tetragonal Br1 Fe1 Mo1 O4 (space group P4/nmm, tetragonal) by r2SCAN+U => magnetic moment 0.00 μB/atom
cubic F3 Mg1 Na1 (space group Pm-3m, cubic) by AFQMC on cohesion (against r2SCAN) => correction by AFQMC to the cohesive energy 0.04 eV per atom